{"compound": "NbPt2Se4Te2", "space_group": "#8", "method": "PBEsol+DMFT", "calculated E_gap [eV]": 0.00}
{"compound": "MgPb2ZnTe4 (magnesium lead zinc telluride)", "space_group": "#25", "system": "using the MgCd2ZnTe4 cell parameters", "method": "DFT-PBEsol", "remark": "doubtful: the cells may differ in a second way, such as a distortion that only some of them made, so their differences needn't come from the stated change", "calculated E_gap [eV]": 0.00}
{"compound": "SrPtGe (strontium platinum germanide)", "space_group": "#198", "method": "WC", "calculated E_gap [eV]": 0.00}
{"compound": "BaPbHgO2Br2", "space_group": "Cm", "method": "TPSS", "calculated E_gap [eV]": 2.85}
{"compound": "In2Ga3P2Sb3", "space_group": "#160", "method": "TASK", "calculated E_gap [eV]": 0.00}
{"compound": "Ca2MnS3", "space_group": "P-3m1", "system": "on the lattice of Ca2MgS3", "method": "DFT (r2SCAN)", "calculated E_gap [eV]": 1.53}
{"compound": "Ce2CN2O2", "space_group": "#164", "method": "hybrid DFT (HSE06)", "remark": "doubtful", "calculated E_gap [eV]": 2.84}
{"compound": "intermetallic MoRhCoCu", "space_group": "#216", "method": "SCAN", "remark": "not the ground state", "calculated E_gap [eV]": 0.00}
{"compound": "intermetallic Zr4Ti2VBi", "space_group": "#38", "method": "SOGGA11", "calculated E_gap [eV]": 0.00}
{"compound": "Sr2TaNbN2O4", "space_group": "#103", "system": "P = 7.5 GPa", "method": "DFT-PBEsol", "calculated E_gap [eV]": 1.00}
{"compound": "intermetallic Ca4Mn3Zn", "space_group": "#25", "system": "P = 3 GPa", "method": "DFT (r2SCAN)", "calculated E_gap [eV]": 0.00}
{"compound": "In5N4Sb", "space_group": "R3m", "method": "hybrid DFT (HSE06)", "calculated E_gap [eV]": 0.00}
{"compound": "BaPtS3 (barium platinum sulfide)", "space_group": "#194", "method": "evGW0@r2SCAN", "calculated E_gap [eV]": 1.91}
{"compound": "RhGa2", "space_group": "P4/mmm", "method": "HSEsol", "calculated E_gap [eV]": 0.00}
{"compound": "villiaumite (sodium fluoride)", "system": "-1.6% equibiaxial strain in (001)", "method": "GW (G0W0@LDA)", "calculated E_gap [eV]": 11.25, "expt.": "unstrained NaF (Fm-3m): band gap 11.5 eV"}
{"compound": "Al2SnSe (aluminum tin selenide)", "space_group": "#122", "system": "P = 4 GPa", "method": "DFT (r2SCAN)", "calculated E_gap [eV]": 1.27}